Within linear response in r²SCAN, Be₃AgCu₄ (P4/mmm) (spin-orbit: if heavy) is found to have an electron-phonon coupling strength of 0.31.
Within linear response in r²SCAN, Nb₂ZrGe₆ (C222) is found to have an electron-phonon coupling strength of 0.25.
C14 Laves phase Tc₂Sc (P6₃/mmc) was studied in linear response in r²SCAN, where its electron-phonon coupling strength equals 1.69.
Within linear response in PBEsol, Mg₂YLa₂ (R3̄m) is found to have an electron-phonon coupling strength of 0.48.
Within linear response in r²SCAN, rock salt AlP (spin-orbit: if heavy) is found to have an electron-phonon coupling strength of 0.89.
Within linear response in PBEsol, Y3Ni2B6 (Immm) is found to have an electron-phonon coupling strength of 0.38.
Within linear response in r²SCAN, PdLiH (P4/mmm) is found to have an electron-phonon coupling strength of 0.39.
NbTi₄CN₄ (P6₃mc) was studied in linear response in r²SCAN, where its electron-phonon coupling strength equals 0.81.
Nb₂Ti (P2₁/m) (spin-orbit: if heavy) was studied in linear response in r²SCAN, where its electron-phonon coupling strength equals 1.22.
ZnNi₃N (Pm3̄m) (spin-orbit: if heavy) was studied in linear response in r²SCAN, where its electron-phonon coupling strength equals 0.99.
ZrAs (Fm-3m) (spin-orbit: if heavy) was studied in linear response in r²SCAN, where its electron-phonon coupling strength equals 0.91.
Ti5NbC6 (C2/m) was studied in linear response in r²SCAN, where its electron-phonon coupling strength equals 0.33.
Ti8N7 (Fmmm) was studied in linear response in PBEsol, where its electron-phonon coupling strength equals 0.47.
Tc₅W₂Ge₂ (I4/mmm) was studied in linear response in r²SCAN, where its electron-phonon coupling strength equals 0.83.
Sc3AlB (Pm-3m) (spin-orbit: if heavy) was studied in linear response in r²SCAN, where its electron-phonon coupling strength equals 0.76.
NbTi₂CN₂ (P6₃mc) was studied in linear response in r²SCAN, where its electron-phonon coupling strength equals 0.85.